DFT (PBEsol) gives intermetallic Ca₃Pb [Pm3̄m] (remark: doubtful: the cell and its end members may not have kept one structure) a ΔE_mix vs. Fm3̄m Ca and Fm3̄m Pb of -416.0 meV per atom.